First-principles data

At the r²SCAN+D3(BJ) level, the (1 0 0) face of tetragonal Cu₂PS₄ (No. 121) (13.3 Å film) shows a density of states within about 0.2 eV of the Fermi level of 0.865 states/eV per atom. According to r2SCAN meta-GGA, the (0 0 1) face of monoclinic Pt₄AuSn (No. 11) (20.8 Å film) has a density of states within about 0.2 eV of the Fermi level of 0.667 states/eV per atom.